Simulation summary

| Crystal | System | Method | Remark | Result |
|---|---|---|---|---|
| H/Ge(111) at a coverage of one H on every top-layer Ge atom | etch step (*Ge)SiHCl2 + HCl(g) → *GeH + SiHCl3(g) (HCl breaking the last Si-Ge back bond), 1.25 nm² cell | rev-vdW-DF2//r2SCAN+rVV10 | r2SCAN+rVV10 missed its lab check on barriers | activation energy from the adsorbed state 1.41 eV; ETS (relative to separated reactants) 1.20 eV; Ea,rev (from adsorbed products) 1.83 eV; overall activation energy (maximum energy rise from any state to any later state, desorption included) 1.41 eV |
| H₂* + F* → HF* + H* on Ru(0001) predosed to 11.8 F per nm² | 1.02 nm² cell | harmonic transition-state theory on RPBE//rev-vdW-DF2 | an adsorbed state may be short-lived | log10(k_rev/s⁻¹) at 300 °C, per site at unit coverages -5.0 |